Relaxed structures from a DFT study of Mo on Ta's site at the 1/2⟨111⟩ screw dislocation in Ta (Im-3m)

They can include metastable forms and reference structures, such as a clean host or a free molecule. Learned potentials proposed many of the starting structures, and made any amorphous part.

The defect in the dipole's cell (MoTa404), relaxed in PBEsol with the first 222 atoms held:
405
Lattice="20.1175 -20.9409 1.3583 20.1175 20.9409 -1.3583 0 0 8.5265" pbc="T T T"
Ta 20.804 17.443 -1.094
Ta 27.516 10.471 -0.531
Ta 23.479 8.151 -0.363
Ta 23.48 12.792 -0.355
Ta 19.458 5.823 -0.274
Ta 19.456 10.471 -0.34
Ta 19.476 1.164 -0.065
Ta 19.476 19.778 -0.01
Ta 15.485 -1.178 0.117
Ta 10.098 3.543 0.249
Ta 4.705 -1.177 0.336
Ta 30.211 5.833 0.265
Ta 11.452 -3.509 0.509
Ta 26.17 8.152 0.489
Ta 26.17 12.791 0.496
Ta 11.443 -8.153 0.598
Ta 18.118 8.146 0.607
Ta 22.138 10.472 0.596
Ta 8.746 1.156 0.714
Ta 4.737 3.485 0.741
Ta 22.137 5.828 0.661
Ta 22.138 15.115 0.682
Ta 18.129 3.491 0.756
Ta 7.401 -5.836 0.891
Ta 14.124 1.143 0.868
Ta 18.154 -1.172 1.024
Ta 32.905 5.837 1.008
Ta 18.167 -15.114 1.217
Ta 3.366 -3.504 1.169
Ta 7.351 -1.213 1.179
Ta 18.167 -10.471 1.303
Ta 14.141 -3.52 1.258
Ta 28.863 8.154 1.301
Ta 14.135 -12.79 1.402
Ta 14.135 -8.151 1.41
Ta 3.385 1.16 1.489
Ta 12.771 3.489 1.484
Ta 24.823 5.833 1.543
Ta 24.824 10.471 1.48
Ta 10.094 -10.47 1.628
Ta 10.095 -5.832 1.634
Ta 10.096 -1.192 1.639
Ta 16.785 5.818 1.579
Ta 20.797 8.15 1.568
Ta 20.796 12.794 1.581
Ta 24.825 15.109 1.56
Ta 20.803 3.499 1.711
Ta 20.804 17.443 1.748
Ta 16.803 1.158 1.829
Ta 20.829 -19.777 1.908
Ta 7.421 3.49 1.853
Ta 6.049 -3.521 2.023
Ta 16.822 -17.436 2.087
Ta 20.845 -15.119 2.147
Ta 16.823 -3.507 2.117
Ta 12.84 -1.213 2.105
Ta 31.56 8.154 2.078
Ta 16.825 -12.791 2.253
Ta 16.826 -8.151 2.261
Ta 2.035 -1.172 2.281
Ta 27.516 10.471 2.311
Ta 12.789 -10.47 2.43
Ta 12.789 -5.837 2.379
Ta 6.066 1.143 2.444
Ta 27.517 5.838 2.362
Ta 38.271 1.172 2.46
Ta 23.479 8.151 2.48
Ta 19.456 10.471 2.502
Ta 23.48 12.792 2.488
Ta 11.444 1.152 2.59
Ta 15.453 3.483 2.594
Ta 19.458 5.823 2.568
Ta 8.746 -8.153 2.663
Ta 8.739 -3.509 2.764
Ta 19.476 1.164 2.777
Ta 19.476 19.778 2.833
Ta 19.501 -17.442 2.993
Ta 15.485 -1.178 2.959
Ta 10.098 3.543 3.091
Ta 30.211 5.833 3.107
Ta 15.48 -15.108 3.181
Ta 19.509 -12.793 3.16
Ta 15.482 -5.833 3.197
Ta 4.705 -1.177 3.178
Ta 15.481 -10.47 3.261
Ta 26.17 8.152 3.331
Ta 26.17 12.791 3.339
Ta 11.443 -8.153 3.44
Ta 11.452 -3.509 3.352
Ta 18.118 8.146 3.449
Ta 22.138 10.472 3.438
Ta 22.137 5.828 3.503
Ta 22.138 15.115 3.524
Ta 8.746 1.156 3.556
Ta 4.737 3.485 3.583
Ta 18.129 3.491 3.598
Ta 7.401 -5.836 3.733
Ta 14.124 1.143 3.71
Ta 32.905 5.837 3.85
Ta 22.175 -17.45 3.944
Ta 18.154 -1.172 3.866
Ta 3.366 -3.504 4.011
Ta 7.351 -1.213 4.021
Ta 18.167 -15.114 4.059
Ta 18.167 -10.471 4.145
Ta 14.141 -3.52 4.1
Ta 28.863 8.154 4.143
Ta 14.135 -12.79 4.245
Ta 14.135 -8.151 4.252
Ta 3.385 1.16 4.331
Ta 12.771 3.489 4.326
Ta 24.824 10.471 4.322
Ta 16.785 5.818 4.422
Ta 24.823 5.833 4.386
Ta 20.797 8.15 4.41
Ta 20.796 12.794 4.423
Ta 24.825 15.109 4.402
Ta 10.094 -10.47 4.47
Ta 10.095 -5.832 4.476
Ta 10.096 -1.192 4.481
Ta 20.803 3.499 4.553
Ta 20.804 17.443 4.59
Ta 16.803 1.158 4.671
Ta 7.421 3.49 4.695
Ta 20.829 -19.777 4.751
Ta 16.822 -17.436 4.93
Ta 6.049 -3.521 4.865
Ta 12.84 -1.213 4.947
Ta 31.56 8.154 4.92
Ta 20.845 -15.119 4.989
Ta 16.823 -3.507 4.959
Ta 16.824 -12.791 5.095
Ta 16.826 -8.151 5.103
Ta 2.035 -1.172 5.123
Ta 12.789 -5.837 5.221
Ta 27.517 5.837 5.204
Ta 27.516 10.471 5.153
Ta 12.789 -10.47 5.272
Ta 6.066 1.143 5.286
Ta 38.271 1.172 5.302
Ta 23.479 8.151 5.322
Ta 19.456 10.471 5.344
Ta 23.48 12.792 5.33
Ta 11.444 1.152 5.432
Ta 15.453 3.483 5.436
Ta 19.458 5.823 5.41
Ta 8.746 -8.153 5.505
Ta 8.739 -3.509 5.606
Ta 19.476 1.164 5.619
Ta 19.476 19.778 5.675
Ta 19.501 -17.442 5.835
Ta 15.485 -1.178 5.801
Ta 10.098 3.543 5.934
Ta 30.211 5.833 5.949
Ta 15.48 -15.108 6.023
Ta 19.509 -12.793 6.002
Ta 15.482 -5.833 6.039
Ta 4.705 -1.177 6.02
Ta 15.481 -10.47 6.103
Ta 11.452 -3.509 6.194
Ta 26.17 8.152 6.173
Ta 26.17 12.791 6.181
Ta 11.443 -8.153 6.282
Ta 22.137 5.828 6.345
Ta 18.118 8.146 6.291
Ta 22.138 10.472 6.28
Ta 8.746 1.156 6.398
Ta 4.736 3.485 6.425
Ta 18.129 3.491 6.441
Ta 22.138 15.115 6.365
Ta 7.401 -5.836 6.575
Ta 14.124 1.143 6.553
Ta 18.154 -1.172 6.708
Ta 32.905 5.837 6.692
Ta 22.175 -17.45 6.786
Ta 18.167 -15.114 6.901
Ta 3.366 -3.504 6.854
Ta 14.141 -3.52 6.942
Ta 7.351 -1.213 6.863
Ta 18.167 -10.471 6.987
Ta 28.863 8.154 6.985
Ta 14.135 -12.79 7.087
Ta 14.135 -8.151 7.094
Ta 3.385 1.16 7.173
Ta 12.771 3.489 7.168
Ta 24.823 5.833 7.227
Ta 24.824 10.471 7.163
Ta 24.825 15.109 7.244
Ta 10.094 -10.47 7.313
Ta 10.095 -5.832 7.318
Ta 10.096 -1.192 7.323
Ta 16.785 5.818 7.263
Ta 20.797 8.15 7.252
Ta 20.796 12.794 7.264
Ta 20.803 3.499 7.395
Ta 16.803 1.158 7.513
Ta 7.421 3.49 7.536
Ta 20.829 -19.777 7.593
Ta 6.049 -3.521 7.707
Ta 16.822 -17.436 7.772
Ta 20.845 -15.119 7.831
Ta 16.823 -3.507 7.802
Ta 12.839 -1.213 7.789
Ta 31.56 8.154 7.762
Ta 16.824 -12.791 7.938
Ta 16.826 -8.151 7.946
Ta 2.035 -1.172 7.965
Ta 27.517 5.838 8.046
Ta 12.789 -10.47 8.114
Ta 12.789 -5.837 8.063
Ta 6.066 1.143 8.128
Ta 38.271 1.173 8.144
Ta 8.746 -8.153 8.347
Ta 11.444 1.152 8.274
Ta 15.453 3.483 8.277
Ta 8.739 -3.509 8.448
Ta 19.501 -17.442 8.678
Ta 19.508 -12.793 8.845
Ta 15.48 -15.108 8.865
Ta 15.481 -10.47 8.946
Ta 15.482 -5.833 8.882
Ta 22.175 -17.45 9.629
Ta 11.429 10.474 -0.601
Ta 15.442 8.145 -0.407
Ta 15.44 12.8 -0.394
Ta 23.483 3.507 -0.219
Ta 19.459 15.12 -0.249
Ta 34.256 3.521 -0.125
Ta 6.076 5.818 -0.018
Ta 30.207 1.187 0.265
Ta 10.094 8.152 0.265
Ta 27.554 -3.544 0.413
Ta 36.919 -1.159 0.408
Ta 14.114 5.816 0.53
Ta 14.1 10.473 0.476
Ta 26.166 3.518 0.639
Ta 18.117 12.797 0.62
Ta 32.954 1.214 0.72
Ta 31.526 -5.825 0.779
Ta 18.13 17.451 0.795
Ta 22.154 1.171 0.876
Ta 26.189 -1.155 1.029
Ta 22.179 -3.49 1.146
Ta 8.75 5.828 1.103
Ta 18.169 -5.827 1.239
Ta 35.567 -3.485 1.154
Ta 31.56 -1.156 1.185
Ta 22.19 -12.795 1.279
Ta 22.19 -8.144 1.295
Ta 26.207 -10.46 1.419
Ta 26.168 -5.817 1.391
Ta 28.853 3.508 1.389
Ta 12.771 8.145 1.368
Ta 12.771 12.801 1.381
Ta 16.778 10.472 1.512
Ta 35.601 1.178 1.562
Ta 16.783 15.126 1.606
Ta 30.22 -8.153 1.651
Ta 30.214 -3.53 1.671
Ta 24.824 1.176 1.781
Ta 34.223 -5.813 1.909
Ta 20.83 -1.164 1.964
Ta 31.566 3.508 1.977
Ta 20.851 -10.47 2.239
Ta 20.845 -5.822 2.176
Ta 24.856 -3.481 2.15
Ta 28.858 -1.157 2.164
Ta 11.441 5.825 2.249
Ta 11.429 10.474 2.245
Ta 24.866 -12.795 2.291
Ta 24.865 -8.145 2.31
Ta 34.239 -1.144 2.293
Ta 15.443 8.144 2.435
Ta 15.444 12.799 2.447
Ta 28.872 -10.465 2.502
Ta 28.86 -5.824 2.455
Ta 27.466 1.212 2.633
Ta 23.483 3.506 2.623
Ta 19.459 15.12 2.593
Ta 34.256 3.52 2.718
Ta 6.076 5.815 2.824
Ta 32.886 -3.49 2.889
Ta 23.505 -1.157 2.912
Ta 19.502 -3.498 3.031
Ta 23.521 -15.123 3.133
Ta 30.208 1.193 3.108
Ta 10.094 8.147 3.107
Ta 23.528 -10.47 3.227
Ta 19.509 -8.15 3.174
Ta 23.519 -5.818 3.17
Ta 27.538 -3.497 3.255
Ta 36.92 -1.159 3.25
Ta 14.104 10.471 3.32
Ta 27.535 -12.795 3.36
Ta 27.538 -8.135 3.37
Ta 14.114 5.817 3.372
Ta 26.165 3.521 3.481
Ta 18.118 12.796 3.462
Ta 31.549 -5.822 3.628
Ta 32.954 1.213 3.563
Ta 18.13 17.452 3.638
Ta 22.152 1.173 3.718
Ta 26.184 -1.147 3.872
Ta 8.749 5.828 3.947
Ta 22.176 -3.489 3.988
Ta 35.57 -3.482 3.996
Ta 31.555 -1.161 4.028
Ta 22.188 -12.796 4.121
Ta 22.187 -8.146 4.138
Ta 18.17 -5.827 4.081
Ta 26.199 -5.815 4.226
Ta 28.855 3.51 4.232
Ta 12.769 8.148 4.209
Ta 12.769 12.795 4.222
Ta 26.203 -10.467 4.264
Ta 35.601 1.178 4.404
Ta 16.778 10.472 4.356
Ta 16.787 15.125 4.446
Ta 30.209 -8.137 4.486
Ta 30.203 -3.548 4.507
Ta 24.822 1.179 4.621
Ta 34.232 -5.814 4.753
Ta 20.831 -1.164 4.808
Ta 31.567 3.508 4.82
Ta 20.85 -5.822 5.017
Ta 24.851 -3.486 4.99
Ta 28.861 -1.155 5.006
Ta 24.863 -12.799 5.132
Ta 20.851 -10.47 5.082
Ta 24.862 -8.139 5.149
Ta 34.237 -1.145 5.136
Ta 11.441 5.827 5.092
Ta 11.425 10.481 5.09
Ta 28.879 -10.465 5.342
Ta 15.442 8.144 5.277
Ta 15.441 12.801 5.29
Ta 28.869 -5.828 5.374
Ta 19.459 15.12 5.435
Ta 27.467 1.213 5.475
Ta 23.483 3.507 5.465
Ta 34.256 3.519 5.561
Ta 32.881 -3.489 5.729
Ta 6.077 5.817 5.667
Ta 23.506 -1.159 5.755
Ta 19.503 -3.499 5.873
Ta 10.094 8.153 5.949
Ta 23.521 -15.123 5.976
Ta 19.51 -8.149 6.016
Ta 23.529 -5.817 6.014
Ta 30.208 1.188 5.951
Ta 23.531 -10.469 6.071
Ta 27.528 -3.482 6.091
Ta 36.92 -1.16 6.093
Ta 27.536 -12.791 6.203
Ta 27.526 -8.154 6.206
Ta 14.114 5.816 6.214
Ta 14.101 10.473 6.16
Ta 26.166 3.519 6.324
Ta 18.116 12.796 6.304
Ta 32.951 1.207 6.405
Ta 31.58 -5.828 6.463
Ta 18.129 17.452 6.48
Ta 22.153 1.172 6.56
Ta 26.185 -1.143 6.716
Ta 22.179 -3.491 6.83
Ta 35.567 -3.484 6.838
Ta 8.749 5.829 6.788
Ta 18.169 -5.827 6.923
Ta 31.548 -1.173 6.869
Ta 22.189 -12.794 6.963
Ta 22.19 -8.145 6.979
Ta 26.203 -10.467 7.111
Ta 26.224 -5.817 7.076
Ta 28.854 3.507 7.074
Ta 12.77 8.148 7.051
Ta 12.764 12.803 7.065
Ta 35.599 1.176 7.246
Ta 16.778 10.471 7.197
Ta 30.191 -8.096 7.334
Ta 16.784 15.125 7.289
Ta 30.191 -3.597 7.354
Ta 24.825 1.176 7.466
Ta 34.231 -5.814 7.6
Ta 20.831 -1.164 7.65
Ta 31.566 3.506 7.661
Ta 24.862 -3.49 7.834
Ta 20.851 -10.47 7.924
Ta 20.848 -5.822 7.86
Ta 28.868 -1.18 7.854
Ta 11.44 5.828 7.934
Ta 24.865 -12.796 7.975
Ta 24.87 -8.137 7.993
Ta 34.235 -1.146 7.977
Ta 28.875 -10.452 8.185
Mo 28.865 -5.822 8.176
Ta 27.47 1.203 8.318
Ta 32.877 -3.495 8.571
Ta 23.508 -1.16 8.598
Ta 19.504 -3.498 8.715
Ta 23.52 -15.124 8.818
Ta 23.519 -5.817 8.85
Ta 23.53 -10.469 8.913
Ta 19.511 -8.15 8.858
Ta 27.536 -12.789 9.045
Ta 27.556 -8.094 9.048

The defect in the dipole's cell (MoTa404), relaxed in PBEsol with the first 222 atoms held:
405
Lattice="20.1175 -20.9409 1.3583 20.1175 20.9409 -1.3583 0 0 8.5265" pbc="T T T"
Ta 20.804 17.443 -1.094
Ta 27.516 10.471 -0.531
Ta 15.443 8.143 -0.408
Ta 23.479 8.151 -0.363
Ta 15.443 12.799 -0.393
Ta 23.48 12.792 -0.355
Ta 19.456 10.471 -0.34
Ta 19.46 15.12 -0.248
Ta 34.257 3.521 -0.124
Ta 6.075 5.815 -0.018
Ta 19.476 19.778 -0.01
Ta 10.098 3.543 0.249
Ta 4.705 -1.177 0.336
Ta 36.921 -1.159 0.41
Ta 11.452 -3.509 0.509
Ta 14.115 5.815 0.529
Ta 26.17 8.152 0.489
Ta 14.104 10.471 0.475
Ta 26.17 12.791 0.496
Ta 11.443 -8.153 0.598
Ta 18.118 8.146 0.607
Ta 22.138 10.472 0.596
Ta 18.118 12.797 0.62
Ta 8.746 1.156 0.714
Ta 4.737 3.485 0.741
Ta 22.138 15.115 0.682
Ta 18.13 17.451 0.797
Ta 7.401 -5.836 0.891
Ta 14.124 1.143 0.868
Ta 32.905 5.837 1.008
Ta 8.749 5.826 1.104
Ta 18.167 -15.114 1.217
Ta 3.366 -3.504 1.169
Ta 7.351 -1.213 1.179
Ta 28.863 8.154 1.301
Ta 14.135 -12.79 1.402
Ta 14.135 -8.151 1.41
Ta 12.771 8.145 1.365
Ta 3.385 1.16 1.489
Ta 12.771 3.489 1.484
Ta 16.779 10.472 1.513
Ta 24.824 10.471 1.48
Ta 10.094 -10.47 1.628
Ta 10.095 -5.832 1.634
Ta 10.096 -1.192 1.639
Ta 35.601 1.178 1.563
Ta 16.785 5.818 1.579
Ta 20.797 8.15 1.568
Ta 20.796 12.794 1.581
Ta 16.786 15.125 1.607
Ta 24.825 15.109 1.56
Ta 20.804 17.443 1.748
Ta 20.829 -19.777 1.908
Ta 7.421 3.49 1.853
Ta 6.049 -3.521 2.023
Ta 16.822 -17.436 2.087
Ta 20.845 -15.119 2.147
Ta 12.84 -1.213 2.105
Ta 31.56 8.154 2.078
Ta 11.442 5.825 2.249
Ta 16.825 -12.791 2.253
Ta 2.035 -1.172 2.281
Ta 27.516 10.471 2.311
Ta 12.789 -10.47 2.43
Ta 12.789 -5.837 2.379
Ta 6.066 1.143 2.444
Ta 15.443 8.143 2.435
Ta 15.443 12.799 2.449
Ta 38.271 1.172 2.46
Ta 23.479 8.151 2.48
Ta 19.456 10.471 2.502
Ta 23.48 12.792 2.488
Ta 11.444 1.152 2.59
Ta 15.453 3.483 2.594
Ta 19.46 15.12 2.594
Ta 8.746 -8.153 2.663
Ta 34.257 3.521 2.718
Ta 8.739 -3.509 2.764
Ta 6.075 5.815 2.825
Ta 19.476 19.778 2.833
Ta 19.501 -17.442 2.993
Ta 23.519 -15.124 3.134
Ta 10.098 3.543 3.091
Ta 15.48 -15.108 3.181
Ta 4.705 -1.177 3.178
Ta 15.481 -10.47 3.261
Ta 36.921 -1.159 3.252
Ta 26.17 8.152 3.331
Ta 14.104 10.471 3.317
Ta 26.17 12.791 3.339
Ta 11.443 -8.153 3.44
Ta 11.452 -3.509 3.352
Ta 14.115 5.815 3.371
Ta 18.118 8.146 3.449
Ta 22.138 10.472 3.438
Ta 18.118 12.796 3.462
Ta 22.138 15.115 3.524
Ta 8.746 1.156 3.556
Ta 4.737 3.485 3.583
Ta 18.13 17.451 3.639
Ta 7.401 -5.836 3.733
Ta 14.124 1.143 3.71
Ta 32.905 5.837 3.85
Ta 22.175 -17.45 3.944
Ta 8.749 5.826 3.946
Ta 3.366 -3.504 4.011
Ta 7.351 -1.213 4.021
Ta 18.167 -15.114 4.059
Ta 28.863 8.154 4.143
Ta 14.135 -12.79 4.245
Ta 12.771 8.145 4.207
Ta 14.135 -8.151 4.252
Ta 3.385 1.16 4.331
Ta 12.771 3.489 4.326
Ta 24.824 10.471 4.322
Ta 35.601 1.178 4.405
Ta 16.785 5.818 4.422
Ta 20.797 8.15 4.41
Ta 16.779 10.472 4.355
Ta 20.796 12.794 4.423
Ta 16.786 15.125 4.449
Ta 24.825 15.109 4.402
Ta 10.094 -10.47 4.47
Ta 10.095 -5.832 4.476
Ta 10.096 -1.192 4.481
Ta 20.804 17.443 4.59
Ta 7.421 3.49 4.695
Ta 20.829 -19.777 4.751
Ta 16.822 -17.436 4.93
Ta 6.049 -3.521 4.865
Ta 12.84 -1.213 4.947
Ta 31.56 8.154 4.92
Ta 20.845 -15.119 4.989
Ta 16.824 -12.791 5.095
Ta 2.035 -1.172 5.123
Ta 11.441 5.825 5.091
Ta 12.789 -5.837 5.221
Ta 27.516 10.471 5.153
Ta 12.789 -10.47 5.272
Ta 6.066 1.143 5.286
Ta 38.271 1.172 5.302
Ta 15.443 8.143 5.277
Ta 23.479 8.151 5.322
Ta 19.456 10.471 5.344
Ta 15.443 12.799 5.292
Ta 23.48 12.792 5.33
Ta 11.444 1.152 5.432
Ta 15.453 3.483 5.436
Ta 19.46 15.12 5.436
Ta 8.746 -8.153 5.505
Ta 8.739 -3.509 5.606
Ta 34.257 3.521 5.56
Ta 6.075 5.815 5.667
Ta 19.476 19.778 5.675
Ta 19.501 -17.442 5.835
Ta 10.098 3.543 5.934
Ta 15.48 -15.108 6.023
Ta 23.519 -15.124 5.976
Ta 4.705 -1.177 6.02
Ta 15.481 -10.47 6.103
Ta 36.921 -1.159 6.094
Ta 11.452 -3.509 6.194
Ta 14.115 5.815 6.213
Ta 26.17 8.152 6.173
Ta 14.104 10.471 6.159
Ta 26.17 12.791 6.181
Ta 11.443 -8.153 6.282
Ta 18.118 8.146 6.291
Ta 22.138 10.472 6.28
Ta 18.118 12.796 6.304
Ta 8.746 1.156 6.398
Ta 4.736 3.485 6.425
Ta 22.138 15.115 6.365
Ta 18.13 17.451 6.481
Ta 7.401 -5.836 6.575
Ta 14.124 1.143 6.553
Ta 32.905 5.837 6.692
Ta 22.175 -17.45 6.786
Ta 8.749 5.826 6.788
Ta 18.167 -15.114 6.901
Ta 3.366 -3.504 6.854
Ta 7.351 -1.213 6.863
Ta 12.771 8.145 7.049
Ta 28.863 8.154 6.985
Ta 14.135 -12.79 7.087
Ta 14.135 -8.151 7.094
Ta 3.385 1.16 7.173
Ta 35.601 1.178 7.247
Ta 12.771 3.489 7.168
Ta 16.779 10.472 7.197
Ta 24.824 10.471 7.163
Ta 24.825 15.109 7.244
Ta 10.094 -10.47 7.313
Ta 10.095 -5.832 7.318
Ta 10.096 -1.192 7.323
Ta 16.785 5.818 7.263
Ta 20.797 8.15 7.252
Ta 20.796 12.794 7.264
Ta 16.786 15.125 7.291
Ta 7.421 3.49 7.536
Ta 20.829 -19.777 7.593
Ta 6.049 -3.521 7.707
Ta 16.822 -17.436 7.772
Ta 20.845 -15.119 7.831
Ta 12.839 -1.213 7.789
Ta 31.56 8.154 7.762
Ta 16.824 -12.791 7.938
Ta 11.442 5.825 7.933
Ta 2.035 -1.172 7.965
Ta 12.789 -10.47 8.114
Ta 12.789 -5.837 8.063
Ta 6.066 1.143 8.128
Ta 38.271 1.173 8.144
Ta 8.746 -8.153 8.347
Ta 11.444 1.152 8.274
Ta 15.453 3.483 8.277
Ta 8.739 -3.509 8.448
Ta 19.501 -17.442 8.678
Ta 23.519 -15.124 8.819
Ta 15.48 -15.108 8.865
Ta 15.481 -10.47 8.946
Ta 22.175 -17.45 9.629
Ta 11.429 10.473 -0.602
Ta 19.46 5.821 -0.275
Ta 23.483 3.5 -0.216
Ta 19.482 1.16 -0.065
Ta 15.487 -1.178 0.118
Ta 30.21 1.192 0.252
Ta 30.21 5.833 0.266
Ta 10.094 8.147 0.263
Ta 27.491 -3.482 0.388
Ta 27.532 -8.139 0.531
Ta 26.165 3.516 0.645
Ta 32.954 1.213 0.719
Ta 22.138 5.825 0.661
Ta 31.552 -5.824 0.791
Ta 18.131 3.489 0.756
Ta 22.157 1.16 0.871
Ta 18.158 -1.174 1.027
Ta 26.193 -1.128 1.049
Ta 18.171 -5.825 1.24
Ta 22.157 -3.494 1.164
Ta 35.569 -3.484 1.158
Ta 31.558 -1.158 1.179
Ta 22.188 -12.794 1.278
Ta 18.169 -10.471 1.303
Ta 22.193 -8.135 1.284
Ta 14.142 -3.52 1.259
Ta 26.201 -10.465 1.424
Ta 26.195 -5.822 1.38
Ta 28.854 3.51 1.392
Ta 12.769 12.798 1.377
Ta 24.823 5.831 1.544
Ta 30.206 -8.143 1.634
Ta 30.198 -3.543 1.635
Ta 20.806 3.495 1.711
Ta 16.805 1.157 1.829
Ta 24.818 1.174 1.785
Ta 34.23 -5.815 1.914
Ta 20.834 -1.163 1.967
Ta 31.567 3.51 1.977
Ta 16.823 -3.506 2.121
Ta 24.849 -3.479 2.109
Ta 28.86 -1.153 2.142
Ta 20.852 -10.467 2.237
Ta 20.848 -5.823 2.175
Ta 11.43 10.471 2.241
Ta 24.863 -12.796 2.29
Ta 16.827 -8.15 2.261
Ta 24.859 -8.139 2.305
Ta 34.239 -1.143 2.297
Ta 27.516 5.837 2.364
Ta 28.875 -10.47 2.502
Ta 28.863 -5.821 2.49
Ta 27.467 1.214 2.65
Ta 23.482 3.505 2.624
Ta 19.46 5.821 2.567
Ta 19.478 1.164 2.776
Ta 32.883 -3.491 2.886
Ta 23.507 -1.164 2.91
Ta 19.504 -3.499 3.037
Ta 15.485 -1.178 2.96
Ta 30.212 1.192 3.094
Ta 30.21 5.833 3.108
Ta 10.094 8.148 3.106
Ta 19.51 -12.791 3.159
Ta 23.527 -10.47 3.225
Ta 19.509 -8.149 3.17
Ta 15.482 -5.833 3.198
Ta 23.524 -5.809 3.15
Ta 27.527 -3.485 3.24
Ta 27.534 -12.796 3.362
Ta 27.531 -8.14 3.376
Ta 26.164 3.52 3.487
Ta 22.138 5.828 3.503
Ta 31.557 -5.828 3.633
Ta 32.955 1.214 3.561
Ta 18.129 3.491 3.598
Ta 22.153 1.168 3.717
Ta 18.154 -1.172 3.869
Ta 26.178 -1.151 3.887
Ta 22.185 -3.491 3.997
Ta 35.569 -3.485 4
Ta 31.561 -1.155 4.022
Ta 22.188 -12.796 4.12
Ta 18.167 -10.471 4.145
Ta 22.189 -8.144 4.129
Ta 18.168 -5.827 4.084
Ta 14.143 -3.52 4.101
Ta 26.189 -5.805 4.214
Ta 28.852 3.507 4.234
Ta 12.769 12.798 4.221
Ta 26.202 -10.468 4.267
Ta 24.823 5.831 4.387
Ta 30.209 -8.144 4.479
Ta 30.212 -3.543 4.478
Ta 24.822 1.177 4.626
Ta 20.803 3.499 4.551
Ta 16.806 1.157 4.672
Ta 34.231 -5.816 4.757
Ta 20.83 -1.168 4.808
Ta 31.566 3.509 4.819
Ta 20.846 -5.819 5.014
Ta 16.828 -3.507 4.962
Ta 24.855 -3.488 5.028
Ta 28.859 -1.149 4.982
Ta 24.863 -12.797 5.134
Ta 20.849 -10.471 5.078
Ta 16.827 -8.15 5.104
Ta 24.866 -8.139 5.146
Ta 34.24 -1.142 5.139
Ta 11.428 10.473 5.083
Ta 27.517 5.836 5.206
Ta 28.873 -10.466 5.343
Ta 28.859 -5.823 5.332
Ta 19.46 5.821 5.41
Ta 27.461 1.203 5.493
Ta 23.482 3.502 5.468
Ta 19.481 1.161 5.619
Ta 32.887 -3.491 5.728
Ta 23.497 -1.15 5.744
Ta 15.487 -1.179 5.803
Ta 19.514 -3.499 5.882
Ta 30.209 1.192 5.938
Ta 30.21 5.833 5.95
Ta 10.094 8.147 5.948
Ta 19.51 -12.792 6.002
Ta 19.512 -8.148 6.014
Ta 15.484 -5.832 6.04
Ta 23.508 -5.833 5.984
Ta 23.527 -10.466 6.068
Ta 27.555 -3.484 6.077
Ta 27.535 -12.794 6.204
Ta 27.527 -8.132 6.222
Ta 26.164 3.515 6.329
Ta 22.138 5.825 6.346
Ta 32.954 1.213 6.403
Ta 18.131 3.489 6.441
Ta 31.553 -5.824 6.476
Ta 22.154 1.168 6.562
Ta 18.16 -1.175 6.711
Ta 26.165 -1.182 6.738
Ta 22.22 -3.497 6.848
Ta 35.569 -3.485 6.842
Ta 18.171 -5.826 6.924
Ta 14.141 -3.52 6.943
Ta 31.559 -1.156 6.864
Ta 22.189 -12.794 6.962
Ta 18.168 -10.47 6.987
Ta 22.188 -8.145 6.976
Ta 26.201 -10.463 7.108
Ta 26.162 -5.758 7.06
Ta 28.852 3.507 7.076
Ta 12.769 12.797 7.062
Ta 24.823 5.831 7.229
Ta 30.206 -8.141 7.319
Ta 30.206 -3.54 7.327
Ta 20.806 3.495 7.396
Ta 16.806 1.157 7.514
Ta 24.824 1.163 7.47
Ta 34.229 -5.816 7.599
Ta 20.843 -1.173 7.652
Ta 31.566 3.509 7.661
Ta 16.826 -3.507 7.804
Mo 24.847 -3.486 7.831
Ta 28.852 -1.154 7.825
Ta 20.85 -10.469 7.922
Ta 16.827 -8.15 7.946
Ta 20.854 -5.819 7.858
Ta 24.863 -12.796 7.976
Ta 24.862 -8.127 7.988
Ta 34.239 -1.143 7.981
Ta 27.515 5.835 8.048
Ta 28.873 -10.466 8.184
Ta 28.852 -5.813 8.173
Ta 27.467 1.211 8.327
Ta 32.883 -3.491 8.57
Ta 23.535 -1.211 8.591
Ta 19.503 -3.499 8.716
Ta 19.509 -12.793 8.844
Ta 23.535 -5.778 8.827
Ta 23.528 -10.465 8.91
Ta 19.511 -8.148 8.856
Ta 15.484 -5.833 8.883
Ta 27.534 -12.794 9.046
